{"compound": "Ba8Pd3Cu", "space_group": "R-3m", "system": "Ni on the Pd site, 1 out of 6", "method": "vdW-DF3-opt2", "density of states within about 0.4 eV of the Fermi energy [states/eV per atom]": 0.779}
{"compound": "Sc6ZrSe8", "space_group": "I4/mmm", "system": "neutral Se vacancy (5-fold site), 30-atom host supercell", "method": "SCAN", "density of states within about 0.4 eV of the Fermi energy [states/eV per atom]": 0.504}
{"compound": "PdAu4Ag5", "space_group": "P4/mmm", "system": "neutral Pd-on-Au antisite defect (site 2 of 2), 40-atom host supercell", "method": "r²SCAN+SOC", "density of states within about 0.4 eV of the Fermi energy [states/eV per atom]": 0.306}
{"compound": "Ta2Nb3Ru5", "space_group": "P2/m", "system": "Pb on the Ta site, 1 out of 6", "method": "HSE12s", "remark": "doubtful: the cells may differ in a second way, such as a distortion that only some of them made, so their differences needn't come from the stated change", "density of states within about 0.4 eV of the Fermi energy [states/eV per atom]": 0.281}
{"compound": "Ba2LaZrO6", "space_group": "C2/m", "system": "neutral Ba vacancy, 30-atom host supercell", "method": "HSE12s", "remark": "doubtful: the cells may differ in a second way, such as a distortion that only some of them made, so their differences needn't come from the stated change", "density of states within about 0.4 eV of the Fermi energy [states/eV per atom]": 0.652}
{"compound": "BaCaPt2Ga2", "space_group": "P-3m1", "system": "neutral Ca vacancy, 24-atom host supercell", "method": "DFT-HSE06", "density of states within about 0.4 eV of the Fermi energy [states/eV per atom]": 0.478}
{"compound": "HfTiP", "space_group": "P31m", "system": "neutral P vacancy (next to 3 Hf and 6 Ti), 27-atom host supercell", "method": "rev-vdW-DF2", "density of states within about 0.4 eV of the Fermi energy [states/eV per atom]": 0.632}
{"compound": "HfTiGaC", "space_group": "P-3m1", "system": "Ge on the C site (next to 6 Ti), 1 out of 8", "method": "r²SCAN+D3(BJ)-ATM", "density of states within about 0.4 eV of the Fermi energy [states/eV per atom]": 0.359}
{"compound": "Hf2IrAl8", "space_group": "P4/mmm", "method": "N12", "density of states within about 0.4 eV of the Fermi energy [states/eV per atom]": 0.363}
{"compound": "Mo3Zn", "space_group": "Pm-3n", "system": "Cd on the Zn site, 1 out of 8", "method": "DFT-HSE06", "remark": "doubtful: the cell isn't fully relaxed", "density of states within about 0.4 eV of the Fermi energy [states/eV per atom]": 0.458}
{"compound": "BaLa4Mg", "space_group": "P4/mmm", "method": "r²SCAN+SOC", "density of states within about 0.4 eV of the Fermi energy [states/eV per atom]": 1.327}
{"compound": "Ca2Cu4ZnGe3", "space_group": "P-4m2", "system": "Ga on the Zn site, 1 out of 4", "method": "DFT-PBEsol", "density of states within about 0.4 eV of the Fermi energy [states/eV per atom]": 0.387}
{"compound": "TiNbW4N6", "space_group": "Pmm2", "system": "C on the N site (site 1 of 4), 1 out of 12", "method": "DFT-HSE06", "density of states within about 0.4 eV of the Fermi energy [states/eV per atom]": 0.315}
{"compound": "HfFe6Ga6", "space_group": "Immm", "system": "neutral Ga vacancy (site 1 of 3), 26-atom host supercell", "method": "DFT-PBEsol", "density of states within about 0.4 eV of the Fermi energy [states/eV per atom]": 0.592, "DOS spin polarization near EF [%]": -25.95, "total magnetization of the cell [μ_B]": 20.45, "largest local spin magnetic moment μ_spin [μ_B]": 1.894}
{"compound": "Na3Pt10Si5", "space_group": "R32", "method": "DFT-HSE06", "density of states within about 0.4 eV of the Fermi energy [states/eV per atom]": 0.277}
{"compound": "Ag3Zn4Al2", "space_group": "C2/m", "system": "neutral Ag vacancy (next to 2 Ag, 3 Al and 7 Zn), 36-atom cell", "method": "DFT-HSE06", "density of states within about 0.4 eV of the Fermi energy [states/eV per atom]": 0.265}
{"compound": "hexagonal tantalum diboride", "method": "DFT (LDA)", "density of states within about 0.4 eV of the Fermi energy [states/eV per atom]": 0.337}
{"compound": "Pd2CoNiSb8", "space_group": "P-1", "method": "DFT-PBEsol", "density of states within about 0.4 eV of the Fermi energy [states/eV per atom]": 0.464, "energy of mixing ΔE_mix (reference states: PdNiSb4 and PdCoSb4, both in space group P21/c) [meV per atom]": -0.774}
{"compound": "YNiP2", "space_group": "I-4m2", "system": "Te on the P site, 1 out of 18", "method": "DFT-PBEsol", "density of states within about 0.4 eV of the Fermi energy [states/eV per atom]": 0.308}
{"compound": "Mn3Ga2Al", "space_group": "P2/m", "method": "DFT-PBEsol", "density of states within about 0.4 eV of the Fermi energy [states/eV per atom]": 0.553, "DOS spin polarization near EF [%]": -34.47, "largest local spin magnetic moment μ_spin [μ_B]": 2.390}
{"compound": "LaCu5", "space_group": "F-43m", "method": "r²SCAN+SOC", "density of states within about 0.4 eV of the Fermi energy [states/eV per atom]": 0.452}
{"compound": "Hf2FeIn", "space_group": "P4/mmm", "system": "Co on the Fe site, Co doping level: 25%", "method": "MS-PBEl", "density of states within about 0.4 eV of the Fermi energy [states/eV per atom]": 0.725, "DOS spin polarization near EF [%]": 15.92, "largest local spin magnetic moment μ_spin [μ_B]": 1.267}
{"compound": "Sc9Ga3O2", "space_group": "P-3m1", "method": "DFT-HSE06", "density of states within about 0.4 eV of the Fermi energy [states/eV per atom]": 0.715}
{"compound": "hexagonal palladium monotelluride", "system": "Ru on the Pd site, 1 out of 16", "method": "r²SCAN+SOC", "density of states within about 0.4 eV of the Fermi energy [states/eV per atom]": 0.542}